r2SCAN run on lutetium monotelluride [P4/nmm, #129] (remark: doubtful) finished: resistivity ρ at 300 K = 98 micro-ohm cm
PBEsol run on W4GeSi7 [P4mm] finished: resistivity ρ at 300 K = 13 micro-ohm cm
PBEsol run on ScTi2N2 [Immm] finished: resistivity ρ at 300 K = 21 micro-ohm cm
r2SCAN run on Pd₃Zn [P6̄m2, #187], in the Cu₃Zn lattice finished: resistivity ρ at 300 K = 3 micro-ohm cm
r2SCAN run on CaRu2Ga3 [P6/mmm] finished: resistivity ρ at 300 K = 48 micro-ohm cm
PBEsol run on BaMg2CdGa [I4mm] finished: resistivity ρ at 300 K = 31 micro-ohm cm
r2SCAN run on SiTaTi [I4/mmm, #139], in the ZrTiSi lattice finished: resistivity ρ at 300 K = 39 micro-ohm cm
PBEsol run on Ru₇Ta [P6̄m2, #187] finished: resistivity ρ at 300 K = 14 micro-ohm cm
PBEsol run on Pt7Al [Fm-3m] finished: resistivity ρ at 300 K = 14 micro-ohm cm
PBEsol run on Sr2LaCu [P4mm] finished: resistivity ρ at 300 K = 138 micro-ohm cm
PBEsol run on zirconium diantimonide [I4/mcm, #140] (remark: doubtful) finished: resistivity ρ at 300 K = 42 micro-ohm cm
r2SCAN run on Al₄NbRu₅ [P4/mmm, #123] finished: resistivity ρ at 300 K = 13 micro-ohm cm